When the (210) face of CoMoB (Pnma) is calculated with BEEF-vdW, on RPBE's structures, the CO adsorption energy (BEEF-vdW) is -1.92 eV.

When the (100) face of α-Sn (Fd-3m) is calculated with r²SCAN+rVV10, the γ_surf is 0.74 J/m2. Experimentally, Sn (I41/amd) has a mean surface energy of 0.68 J/m² (solid at melting point).

When Ag4Pt7 (R-3m) is calculated with r²SCAN, the computed electronic band gap is 0.00 eV.

We ran r²SCAN+rVV10 on Ti3HfO8 (P-1) and found that its V/N is 10.1 Å3/atom.

When the (110) face of Hg4Se3S (Pmn21) is calculated with r²SCAN+rVV10, the γ_surf is 0.25 J/m2.

When CoAsS (Pmn21) is calculated with r²SCAN, the bulk modulus is 141 GPa.

When the (301) surface of YNb2O5N (Pnma) is calculated with r²SCAN, the γ_surf is 1.13 J/m2.

We ran r²SCAN on MgLi2GeTe4 (I-42m) and found that its net magnetic moment μ is 0.00 Bohr magnetons per atom.